Calculated properties

tetragonal MnZn3Fe8O16 (P-4m2, tetragonal) / PBE+U / largest spin moment on one atom 4.470 μB
MnBi2Te4, 2D form / PBEsol / largest spin moment on one atom 4.349 μB
monoclinic Rb2NaVO4 (P21/m, monoclinic) / PBE+U / largest spin moment on one atom 0.000 μB
LiNiInF6 (P-31c) / PBE+U / largest spin moment on one atom 1.850 μB
tetragonal CeRuPO (P4/nmm, tetragonal) / PBE / largest spin moment on one atom 1.016 μB
rhombohedral CuCdZn4O6 (R3, rhombohedral) / LDA / largest spin moment on one atom 0.534 μB
thiospinel CuV2S4 / HSEsol / largest spin moment on one atom 1.580 μB
Li3Cr3VO8 (C2/m) / r²SCAN / largest spin moment on one atom 2.840 μB
monoclinic MnZnS2 (Cm, monoclinic), +2% equibiaxial strain in (010) / r²SCAN / largest spin moment on one atom 4.150 μB
trigonal MnZnSe2 (P3m1, trigonal) / revPBE / largest spin moment on one atom 4.209 μB
rhombohedral SrBi2Mn2O8 (R-3, rhombohedral) / PBE+U / largest spin moment on one atom 3.020 μB
rhombohedral NaCrSe2 (R-3m, rhombohedral) / SCAN / largest spin moment on one atom 3.069 μB; vs expt.: ordered moment 2.36 μB (for Cr, powder neutron diffraction)
trigonal Nb3VSe8 (P3m1, trigonal) / HSEsol / largest spin moment on one atom 1.237 μB
Gd2O3 (P-4m2) / PBEsol / largest spin moment on one atom 6.754 μB
hexagonal Cs3MgFe2F9 (P63/mmc, hexagonal) / r²SCAN / largest spin moment on one atom 3.700 μB
rutile FeF2 (P42/mnm, tetragonal), +2% equibiaxial strain in (001) / r²SCAN / largest spin moment on one atom 3.683 μB / energy relative to the unstrained cell 3.014 meV/atom / mean in-plane stress, positive in tension 2.341 GPa; vs expt.: unstrained FeF2 (P42/mnm): ordered moment 4 μB (for Fe, 23 K)
V6Ni16Si7 G-phase / PBE / largest spin moment on one atom 0.880 μB
monoclinic AgCrO2 (C2/m, monoclinic) / LDA / largest spin moment on one atom 2.377 μB
rhombohedral TiBiSc2O6 (R32, rhombohedral), under 4 GPa pressure / PBE / largest spin moment on one atom 0.278 μB
monoclinic Gd3Cu4Ga7 (C2/m, monoclinic) / PBE+U / largest spin moment on one atom 6.960 μB
cubic TiNiGe (F-43m, cubic), lattice parameters set to TiNiSn values / PBE / largest spin moment on one atom 0.000 μB / Poisson's ratio (Hill average) 0.177 / longitudinal speed of sound in a polycrystal 5.057 km/s / transverse speed of sound in a polycrystal 3.167 km/s / elastic Debye temperature 399.6 K
Gd3Pd7P4 (C2/m) / PBE+U / largest spin moment on one atom 6.900 μB
monoclinic AuFeV2O7 (C2, monoclinic) / PBE / largest spin moment on one atom 3.735 μB
triclinic NaFe4V3O12 (P-1, triclinic) / r²SCAN / largest spin moment on one atom 4.080 μB
corundum-type Cr2O3 / r²SCAN / largest spin moment on one atom 2.795 μB; vs expt.: ordered moment 2.8 μB (for Cr, 4.2 K)
LaSc2RuO6 (R3), +4.5% shear strain between [0001] and [1-100] / r²SCAN / largest spin moment on one atom 0.624 μB
CoSbO4 (I-4m2), -0.8% biaxial strain in the (100) plane / PBE (remark: doubtful) / largest spin moment on one atom 0.929 μB
orthorhombic NaBaCrO3 (Cmce, orthorhombic) / r²SCAN / largest spin moment on one atom 2.820 μB
orthorhombic In6Cr2SnO8 (Immm, orthorhombic) / r²SCAN / largest spin moment on one atom 3.650 μB
cubic Ni20B6Sn3 (Fm-3m, cubic), +3% strain along [111], no Poisson relaxation / r²SCAN / largest spin moment on one atom 0.062 μB / energy relative to the unstrained cell 9.136 meV/atom / uniaxial stress, positive in tension 9.253 GPa
tetragonal In2CrF4 (I4/mmm, tetragonal) / HSE06 / largest spin moment on one atom 2.936 μB
monoclinic Rb2V8O17 (C2/m, monoclinic) / PBE+U / largest spin moment on one atom 1.250 μB